HSE06 predicts that Zn on Si's site next to interstitial Co in diamond cubic Si (space group Fd-3m) (charge 0, spin 1/2, about Cs symmetry, nucleus: Zn with 4 Si at 2.29 to 2.60 Å and 1 Co at 2.40 Å, part of the defect, 2.4 Å from the atom with the most spin) (remark: the ground state is unsure; may be spin-contaminated; the isotropic part lacks core polarization) has a principal ⁶⁷Zn hyperfine value (smallest in size) of 3.73 MHz, a principal ⁶⁷Zn hyperfine value (middle in size) of 8.42 MHz and a principal ⁶⁷Zn hyperfine value (largest in size) of -13.9 MHz. HSE06 gives the Mg_Zn-Li_Zn associate in monoclinic ZnGaInO4 (space group P2/m, no. 10) (Ga and Zn ordered in rows, charge +1, spin 1, about Cs symmetry, nucleus: Zn with 4 O at 1.96 to 2.04 Å, 2.04 Å from the atom with the most spin, mean of 2 alike) (remark: the isotropic part lacks core polarization) a principal ⁶⁷Zn hyperfine value (smallest in size) of -6.20 MHz, a principal ⁶⁷Zn hyperfine value (middle in size) of -6.36 MHz and a principal ⁶⁷Zn hyperfine value (largest in size) of -7.33 MHz. HSE06 predicts that the F_i-Zn_In associate in bixbyite In2O3 (space group Ia-3, no. 206) (charge -1, spin 1/2, on the In site with 6 O at a mean 2.18 Å, about C1 symmetry, nucleus: Zn with 6 O at 2.01 to 2.28 Å, part of the defect, 2.01 Å from the atom with the most spin) (remark: the isotropic part lacks core polarization) has a principal ⁶⁷Zn hyperfine value (smallest in size) of -15.7 MHz, a principal ⁶⁷Zn hyperfine value (middle in size) of -17.8 MHz and a principal ⁶⁷Zn hyperfine value (largest in size) of -19.2 MHz. HSE06 predicts that the N_O-Ag_Zn associate in wurtzite ZnO (charge +1, spin 1/2, about Cs symmetry, nucleus: Zn with 4 O at 1.92 to 2.10 Å, 2.83 Å from the atom with the most spin, mean of 2 alike) (remark: this charge is never the stable one; the ground state is unsure; the isotropic part lacks core polarization) has a principal ⁶⁷Zn hyperfine value (smallest in size) of 7.38 MHz, a principal ⁶⁷Zn hyperfine value (middle in size) of 8.00 MHz and a principal ⁶⁷Zn hyperfine value (largest in size) of 13.8 MHz.